First-principles data

## monoclinic ordered Ba0.25Ca0.75O (space group C2/m), -2.25% biaxial strain in the (010) plane
DFT-PBEsol results
strain energy Es: 9.650 meV per atom
mean in-plane stress σ∥ (positive = tensile): -4.493 GPa